First-principles data

With HSE06, we obtain for BeSe [R3m, No. 160] a theoretical minimum direct band gap of 5.06 eV. Measurements on BeSe (zincblende, F-43m) find a smallest direct gap of 5.5 eV (direct gap at zone centre).

Calculations on H(i) in Al2Sr3O5Te [P4/mmm, No. 123] with the study of a defect (r²SCAN, against HSE06's band edges) yield a ΔE_f of the defect at midgap under optimal growth conditions for its formation of 1.00 eV.

With r2SCAN, we obtain for the (101) surface of Al2CoFe [I4/mmm, No. 139] a surface energy σ of 2.3 J m⁻².

With HSEsol, we obtain for Al5BeMgAg5Te12 [C2, No. 5] a theoretical bandgap energy of 2.2 eV.

With r2SCAN, we obtain for the (11-1) surface of X2-Y2SiO5 [C2/c, No. 15] a surface energy σ of 1.3 J m⁻².

Calculations on the (101) surface of L10 GaMn [P4/mmm, No. 123] (slab: large) with RPBE yield a DFT-RPBE adsorption energy E_ads of H of -0.13 eV, a DFT-RPBE adsorption energy E_ads of N of 0.12 eV and a RPBE adsorption energy difference E_ads(H) − E_ads(N) of -0.26 eV.

Calculations on Al6Rh8RbTe2 [P4/mmm, No. 123] with r2SCAN yield a ΔE_f of -1.0 eV per atom.

Calculations on TiV2N3 [P-3m1] with r2SCAN yield a ΔE_f of -1.5 eV per atom.

Calculations on Sn4Rh2MnRb3O14 [P-1, No. 2] with r2SCAN (remark: the magnetic order is undecided) yield a magnetic moment per atom of 0.2 μB per atom.

With r²SCAN+U, we obtain for MnNi24Zn5O30 [C2/m, No. 12] a ΔE_f of -1.3 eV per atom.

With r2SCAN, we obtain for the (331) surface of ZnPd2Ti [Fm-3m, No. 225] a surface energy σ of 1.7 J m⁻².

With r2SCAN, we obtain for NaMgHf3Zr [P-3m1] a theoretical density of 7.78 g/cm3, a decomposition energy ΔE_d (compound minus competing phases) of 61 meV per atom, an energy of cohesion of 4.54 eV per atom and a density of states at the Fermi level of 0.65 per eV per atom.